First-principles data

Calculations on vacancy-mediated migration of nickel in orthorhombic TiSi [No. 62] (substituting for Si, with an Si vacancy partner, cell setting b < c < a, rich conditions bounded by the elemental phases or by spontaneous vacancy formation, other compounds neglected) with PBEsol on r²SCAN geometries (remark: the same calculation in r2SCAN missed its lab check; an upper bound; diffusion in real samples may be far faster) yield an activation energy of diffusion with equilibrium vacancies (Ti-rich) of 3.97 eV and an activation energy of diffusion with equilibrium vacancies (Si-rich) of 5.68 eV.